First-principles data

rev-vdW-DF2 run on OH-terminated α-cristobalite SiO2(101) with 4.9 single Si-OH groups per nm², band of the symmetric Hf-C stretch of CH bonded to two C and Hf (mixed with the skeletal bend at Hf bonded to five C and three O; one mode per cell) at the reacting site after the step O-Hf(C5H5)(NMe2)(OH)* + H2O → O-Hf(C5H5)(OH)2* + HNMe2 (earlier: HfCp(NMe2)3 binds at O-H and loses NMe2 as HNMe2, then H2O replaces the grafted group's NMe2 with OH, releasing HNMe2), 1.6 nm² per periodic cell (remark: such values missed their lab check in r2SCAN+rVV10; the product may have lower forms; less sure, as it couples to atoms that were held) finished: harmonic wavenumber = 294 cm-1